Computed values

We ran PBEsol with the coupling to phonons on AlBaSi (P-6m2, hexagonal) and found that its electronic heat capacity coefficient γel is 6.48 mJ/(mol K²).